Computed values

MnAl2O4 spinel [Fd-3m] by PBEsol+U+SOC (remark: not the ground state) → net magnetization 0.7 μ_B/atom
Zr₃Pd₄Sb₄ [No. 121], neutral Sb interstitial, 33-atom cell by DFT (LDA) → calculated largest Eg near the Fermi energy 0.619 eV, calculated energy gap between occupied and unoccupied states 0.000 eV
SrMg₂H₆ [No. 123], neutral Sr vacancy defect, 72-atom cell by DFT-PBEsol → calculated largest Eg near the Fermi energy 2.601 eV, calculated energy gap between occupied and unoccupied states 0.000 eV
Rb₂WBr₆ [No. 225], (111) face, 11.9 Å film by DFT-PBEsol → WF 4.2 eV
GeSb₂Se₂Te₂ [No. 8] by r2SCAN+rVV10 → calculated largest Eg near the Fermi energy 0.249 eV, calculated energy gap between occupied and unoccupied states 0.249 eV
In₃P₂Sb [No. 8] by MACE-MPA-0 (machine-learned potential) → bulk modulus B0 53 GPa
α′-Ag₃In [No. 221], Ge incorporated on the Ag sublattice, 1 in 24 by DFT (LDA) → mean density of states in a window of roughly ±0.4 eV centred on EF 0.310 states/eV per atom
Sc2ZnSnN4 [Pm], neutral Sn vacancy, 32-atom cell by DFT (LDA) (remark: doubtful: the moment doesn't fit the electron count, so bands are partly filled on this k-mesh) → net spin magnetization integrated over the cell 2.517 μ_B, maximum atom-resolved spin moment 0.377 μ_B
ZrNbB₂ [No. 5], N incorporated on the B sublattice (9-fold site), 1 in 14 by DFT-r2SCAN → unit cell dimension a 3.373 angstrom, b lattice parameter 9.098 angstrom, c lattice constant 3.225 angstrom, average bond length at the dopant site (2 nearest neighbors) 2.281 angstrom, volume change per atom -0.673 %
Sc₃Zn₇Ga₂ [No. 12] by HSE12s → mean density of states in a window of roughly ±0.4 eV centred on EF 0.496 states/eV per atom
Ag2CdSnSTe3 [Cm], Cu substituting for Cd, 1 in 4 by DFT-HSE06 → calculated largest Eg near the Fermi energy 0.534 eV, calculated energy gap between occupied and unoccupied states 0.000 eV
AgCd₂AlO₄ [No. 121] by MACE-MPA-0 (machine-learned potential) → lowest ω_opt(Γ) (< 0 if imaginary) 57.61 1/cm